Computed values

Zn6Ti5Sc (C2/m) / r²SCAN / volume: 15.9 Å³/atom
Ti4Zr3 (P63/m) / r²SCAN / bulk modulus: 105 GPa
Li3MnSc2S6 (C2/m) / HSE / calculated band gap: 0.28 eV
AcCeNa2Te4 (P2/m) / r²SCAN+rVV10 / nearest neighbours (Ce–Te): 3.22 Å / nearest neighbours (Na–Te): 3.23 Å / nearest neighbours (Ac–Te): 3.30 Å